Calculated properties

SiHF₃(ads) → SiHF₂(ads) + F(ads) on HfSi(210) (Si termination, b < c < a setting) by rev-vdW-DF2 (remark: not checked against measurements) → energy of reaction with all species adsorbed separately -0.13 eV
attack of HF₂⁻(aq) that breaks the Zr–O bond of ZrF₃-OSi(OH)₃ (a cluster representing zirconium silicate), plus 3 explicit H2O, etchant conc. 1 M, route beginning with attachment of the incoming group to the metal by ωB97M-V/SMD//B3LYP-D4 (remark: this method missed its lab check; the change with temperature is unreliable; the metal has fewer neighbors than in many solids, so may react far more easily than its film; the metal may hold too few waters; ωB97M-V's barriers on metals are below measured ones; forms with a further bridge, which can be much lower, were left out) → ΔG‡(80 °C, largest rise from reactants or any earlier minimum) 35.4 kJ/mol, log10 of the Eyring rate constant per bond (s⁻¹) at 80 °C and 1 M etchant 7.6
InAlP₂ (P-4m2) at a substitutional Mg doping level of 1.4×10²¹/cm³ (12.5% of In positions), periodically doped ordered alloy, neutral impurities, r2SCAN cell parameters from before doping, excluding SOC by TASK on r²SCAN geometries (remark: not checked against measurements) → Fermi level depth below the valence band maximum (undoped host, rigid-band approximation, same hole concentration) 0.307 eV, N(EF) of the undoped host with rigid bands at the same hole concentration 9e+21 per eV per cm³
clean rutile GeO₂(110) surface after O → 2 Cl exchange at 1.9 O sites per nm², reaction O(surface) + 2 HCl(g) → 2 Cl(surface) + H2O(g), 1.07 nm² surface cell by rev-vdW-DF2//r²SCAN+rVV10 (remark: not checked against measurements; sensitive to the slab's thickness) → avg. reaction energy, zero to current coverage -1.08 eV, interval-averaged reaction energy (coverage from 0.9/nm² to the current coverage) -1.07 eV
zinc monoxide, Ir atom occupying a Zn lattice site, charge 0, spin 3/2, about C3v symmetry, nucleus: O with 4 Zn at 1.96 to 1.98 Å, 5.02 Å from the atom with the most spin, mean of 6 alike by r²SCAN on HSE06 geometries → net unpaired spin inside the atomic Voronoi polyhedron 0.003 electrons
amorphous InGaZnO₄ surface with OH at an areal density of 6.9 nm⁻², N atom (in C12H33HfN4; bonded to H, 2 C and Hf) of reacted Hf(NEtMe)4 (turned into C12H33HfN4 (with H from the slab, on Ga and O)), coverage 0.43 × 10¹⁴ cm⁻² by r²SCAN on r²SCAN+rVV10 geometries (remark: one small patch, and a learned potential made the glass; the surface is metastable, as it has a lower form; other products may be lower) → Bader charge on N in the ground state -1.17 e, QTAIM charge of N in the presence of the core hole, including the hole's charge -1.20 e, screening electrons gained by the adsorbate with the core hole (Bader count, which overstates charge transfer) 0.12
β-ZrF₄(1̄11) surface, reaction Zr(C2H5)3* + F* → Zr vacancy + ZrF(C2H5)3(g) at a top Zr atom (originally bonded to 6 F), 1.80 nm² surface cell by r²SCAN+rVV10 (remark: not checked against measurements) → energy required for desorption of the etch product 1.65 eV
bare NiAl(110), O atom (bonded to H and C, and to Al of the surface) of intact adsorbed phenol, coverage 1.08 per nm² by PBEsol ΔSCF on r²SCAN+rVV10 geometries (remark: its lab check passed, but had no case like this) → O 1s binding energy (referenced to the Fermi level, calibrated to one measured line) 533.83 eV
gaseous BMe2(NHMe), name: dimethyl(methylamino)borane by binary-encounter-Bethe (BEB) theory on Hartree-Fock orbitals with an ωB97M-V threshold (remark: this method missed its lab check) → maximum total ionisation cross section by electron impact 12.9 Å²
CH₃C(CH₂)NCH on a NiSi(010) surface terminated by both Ni and Si atoms (indexed with b < a < c) by rev-vdW-DF2 → minimum bond length from adsorbed-species carbon to surface silicon 1.84 Å, minimum bond length from adsorbed-species carbon to surface nickel 2.13 Å, minimum bond length from adsorbed-species nitrogen to surface silicon 1.89 Å, longest intra-adsorbate C-N bond length 1.43 Å, d_max(C-C) within the adsorbate 1.49 Å
C₂H₅ adsorbed on the (111) face of rhodium already covered with 1.9 cyclopentadienyl ligands per square nanometer, surface cell area 1.57 nm² by r²SCAN+rVV10//rev-vdW-DF2 (remark: the same calculation in rev-vdW-DF2 missed its lab check on clean surfaces; the slab's lower magnetic state isn't used; the clean surface's cell may differ in width) → ΔΔE_ads vs. clean surface (positive = weaker binding) 0.06 eV
clean (111) surface of silver, gain peak (mostly the symmetric C-H stretch of CH3 bonded to N) in the infrared difference spectrum (after less before, reacting groups only, field normal to the surface, 20 cm-1 line width) of the step SiMe3(NMe2) → SiMe3* + NMe2*, cell area 1.2 nm² by r²SCAN+rVV10 (remark: such values missed their lab check in r2SCAN+rVV10; the product may have lower forms) → ω_harm 2903 cm⁻¹
gallium mononitride, complex formed by a P atom occupying a N lattice site and the N self-interstitial, charge -1, C1 symmetry, local vibrational mode: the 3rd highest of 3 found about its light atoms, shared by the defect's P and N, in a phonon gap by r2SCAN → kinetic energy fraction of the mode localized on a Ga neighbor at 2.04 Å from the defect N 0.03, angle between the c axis and the displacement of the defect P atom 48 °
a shorted capacitor of polar (Pca21) Hf0.5Zr0.5O2 (001) on Ti-ended TiN(111) and under RuAl(110), 8 cation planes thick, ordered alloy, rock-salt TiN and CsCl-type RuAl strained to fit the film, abrupt single-domain model, polarization counted from cubic fluorite, at the top electrode by RPBE on r²SCAN+rVV10 geometries (remark: the same calculation in r2SCAN+rVV10 missed its lab check; includes any change in the interface's bonding) → n-type SBH difference between polarization states (away from minus toward the electrode) -0.32 eV
amorphous In-Ga oxide (In:Ga = 1:2), Ga atom (neighbours O at 1.81, 1.82 and 1.90 Å; H at 1.62 Å; nearest metal Ga at 3.15 Å; 1.62 Å from the defect) at an O vacancy holding one H (charge +1; as H on metal; the missing O was bonded to 2 In and 1 Ga; nearest metals Ga at 1.7 Å, In at 2.1 Å, In at 2.3 Å, Ga at 3.4 Å and Ga at 3.5 Å) by HSE06 ΔSCF on r²SCAN geometries (remark: not checked against measurements; a learned potential made the glass; without the cell's charged background, about 0.2 eV higher per unit of positive charge) → Ga 2p core-level binding energy shift relative to the Ga average in the defect-free film 0.29 eV
titanium-doped InP (F-43m) with a dopant concentration of 6.1×10²⁰ atoms/cm³ (3.12% of the indium replaced), neutral dopants in periodic images, cell of undoped host at r2SCAN+rVV10, -42m, no SOC by TASK on r²SCAN geometries (remark: not checked against measurements; another form is close in energy, and other methods may prefer it; one dopant per cell can't show mixed charge states) → no. of free carriers per dopant (host conduction or valence band) 0.00
α-cristobalite SiO2(101) with 4.9 single silanols per nm², band of the bend of OH bonded to Si (mixed with the rock of CH3 bonded to N; antisymmetric N-C stretch of CH3 bonded to N; the higher in wavenumber of 2 such; one mode per cell) at the reacting site before the step O-Hf(C5H5)(NMe2)2* → O-HfH(C5H5)(NMe2)* + MeN=CH2 (earlier: HfCp(NMe2)3 binds at O-H and loses NMe2 as HNMe2), 1.6 nm² cell by rev-vdW-DF2 (remark: such values missed their lab check in r2SCAN+rVV10) → ω_harm 1177 cm⁻¹
α-aluminum(III) oxide, complex formed by a Ca atom occupying an Al lattice site and a H interstitial, charge -1, spin 1/2, about C1 symmetry, nucleus: Ca with 6 O at 2.07 to 2.29 Å, part of the defect, 2.71 Å from the atom with the most spin by HSE06 (remark: this charge is never the stable one; the isotropic part lacks core polarization) → ⁴³Ca Fermi-contact hyperfine constant 1.33 MHz, anisotropic ⁴³Ca hyperfine constant b (A∥ = a + 2b) -0.12 MHz
amorphous ternary oxide containing gallium and zinc in a mole ratio of 1 to 5, Zn atom (bonded to 4 O; 3.12 Å from the defect) at an O vacancy (charge 0; the missing O was bonded to 2 Ga and 1 Zn; nearest metals Ga at 1.3 Å, Ga at 1.5 Å, Zn at 2.6 Å, Zn at 3.1 Å and Zn at 3.1 Å) by r2SCAN (remark: such values missed their lab check; a learned potential made the glass) → ⁶⁷Zn quadrupole coupling constant (C_Q) -19.5 MHz, electric-field-gradient (EFG) asymmetry η 0.61
amorphous ternary oxide containing indium and zinc in a mole ratio of 1 to 2, Zn atom (neighbours O at 1.98, 2.00 and 2.02 Å; H at 1.62 Å; nearest metal Zn at 2.80 Å; 1.62 Å from the defect) at an O vacancy holding two H (charge 0; as two H on metals; the missing O was bonded to 1 In and 3 Zn; nearest metals Zn at 1.8 Å, In at 1.8 Å, Zn at 2.2 Å, Zn at 2.7 Å and In at 3.2 Å) by LAK on r²SCAN geometries (remark: such values missed their lab check; a learned potential made the glass) → ⁶⁷Zn quadrupole coupling constant (C_Q) 29.7 MHz, electric-field-gradient (EFG) asymmetry η 0.52
the gas-phase protolysis WCl5 + PH3 → W(PH2)Cl4 + HCl by transition-state theory with Eckart tunneling on ωB97M-V//ωB97X-D3(BJ) (remark: this method missed its lab check on rates; strong spin-orbit coupling is left out) → log₁₀ reaction probability per collision (100 °C, high-pressure limit) -14.4, log₁₀ reaction probability per collision (200 °C, high-pressure limit) -12.3, log₁₀ reaction probability per collision (300 °C, high-pressure limit) -10.8, log₁₀ reaction probability per collision (400 °C, high-pressure limit) -9.8
RuSi [Pm-3m], dissolved Be, rich limits set by the pure elements or spontaneous vacancies, ignoring other compounds by PBEsol on r²SCAN geometries (remark: not checked against measurements) → Q_int (equilibrium, Ru-rich, from the most stable site) 5.93 eV, Q_int (equilibrium, Si-rich, from the most stable site) 5.01 eV
ZrO2 [Pca21], polar orthorhombic structure, axes b < c < a, in tension along [001], other stresses relaxed by RPBE → true stress at 1% elongation 3.02 GPa, true stress at 2.5% elongation 7.43 GPa, true stress at 3.8% elongation 10.8 GPa, true stress at 4.4% elongation 12.1 GPa
SiHMe3 adsorbed on bare Cu2O(111), associative (non-dissociative) adsorption at 0.81 nm⁻² by ωB97M-V//r²SCAN+rVV10 (remark: not checked against measurements; at best metastable, as a reacted form is lower in r2SCAN+rVV10) → E_slab+ads − E_slab − E_ads,free -1.21 eV
Bi substituted at the Ru position in non-crystalline Ru₅₀Ti₅₀, site-averaged by RPBE on r²SCAN geometries (remark: not checked against measurements; a learned potential made the glass) → E_f of the substitutional defect relative to bulk Bi and bulk Ru 1.45 eV
Ge on Hf's site near the interface of monoclinic HfO2(001) on amorphous SiO2, 0.5 Å into the monoclinic HfO2 from interface 2, at a site bonded to 7 O, Fermi level at the VBM of monoclinic HfO2, against Ge and hcp Hf by HSE06 (remark: one site in one model; a hybrid's energy for a metal is a doubtful reference; not checked against measurements) → E^f (q = +2) 3.63 eV, E^f (q = 0) 6.05 eV, E^f (q = -1) 10.63 eV, E^f (q = -2) 14.40 eV
BN [F-43m], interstitial Pt by DD-RSH-CAM (remark: the guest may have taken a host atom's site) → shortest Pt–B bond length, q = +1 1.89 Å, shortest Pt–B bond length, q = 0 1.86 Å, shortest Pt–N bond length, q = -1 1.90 Å
a-In–Ga–Zn–O with cation ratio In:Ga:Zn = 1:3:6, metal with a share of the trapped electrons at an O vacancy holding one H (charge -1; with two electrons trapped on metals) by LAK on r²SCAN geometries (remark: such values missed their lab check; a learned potential made the glass; some sites may ionize in a larger cell; some sites aren't minima in HSE06; some sites include a lasting rearrangement of the glass; most sites are probably less stable than at charge +1) → ⁷¹Ga QCC magnitude (C_Q), avg. of 23 sites where the metal is Ga 20.9 MHz, ⁷¹Ga QCC magnitude (C_Q), min. of 23 sites where the metal is Ga 9.0 MHz, magnitude of the strongest ⁷¹Ga NMR quadrupolar coupling C_Q among 23 such Ga sites 31.1 MHz, 1σ width of the distribution of ⁷¹Ga quadrupolar coupling magnitudes C_Q over 23 sites where that atom is gallium 6.0 MHz
amorphous Ga-Zn oxide (Ga:Zn = 1:2), O atom (bonded to 1 Ga and 2 Zn; to 1 Ga and 3 Zn without the defect; 1.58 Å from the defect) at an O vacancy holding two H (charge +2; as one H on metal and a hydroxyl; the missing O was bonded to 1 Ga and 3 Zn; nearest metals Zn at 1.7 Å, Zn at 2.0 Å, Zn at 2.9 Å, Ga at 3.0 Å and Zn at 3.1 Å) by LAK on r²SCAN geometries (remark: such values missed their lab check; a learned potential made the glass; includes a lasting rearrangement of the glass) → ¹⁷O NMR quadrupolar coupling parameter C_Q -2.80 MHz
HfO₂ in the tetragonal P42/nmc structure with Sr replacing 6.25% of the cations, charge-balanced by vacancies on 3.12% of the O sites, +2% biaxial strain relative to the polar phase's (111) plane, lowest-energy orientation for this phase, one Hf₃₀Sr₂O₆₂ SQS cell by LDA (remark: the same calculation in r2SCAN+rVV10 missed its lab check; the polar phase is strongly distorted; the tetragonal cell is distorted, and is tetragonal only on average) → film energy relative to the polar orthorhombic phase (Pca2_1) film -18.7 meV per formula unit
amorphous ternary oxide containing indium and gallium in a mole ratio of 3 to 1, O atom (of those within 4 Å) whose 1s level changes most at an O vacancy holding one H (charge -1; with two electrons trapped on metals) by r2SCAN (remark: such values missed their lab check; a learned potential made the glass; most sites may ionize in a larger cell; some sites aren't minima in HSE06; some sites include a lasting rearrangement of the glass; most sites are probably less stable than at charge +1) → 18-site mean of the magnitude of C_Q = eQV_zz/h for O-17 3.76 MHz, minimum magnitude of the ¹⁷O quadrupolar coupling constant C_Q over 18 sites 1.62 MHz, highest absolute value of C_Q(¹⁷O) across 18 sites 6.15 MHz, 1σ spread in the magnitude of C_Q(¹⁷O) across 18 sites 1.45 MHz, site-averaged magnitude of C_Q for ¹⁷O coordinated to 2 In and 1 Ga (5 sites) 4.79 MHz, mean ¹⁷O abs(C_Q), 7 sites bonded to 3 In 4.14 MHz
Ti2N [P42/mnm], In migration by the vacancy mechanism, on Ti's site, paired with a vacancy of Ti by optB86b-vdW on r²SCAN geometries (remark: not checked against measurements; the host rearranges differently round the pair and the lone vacancy) → solute–vacancy binding energy (positive = attractive) 1.17 eV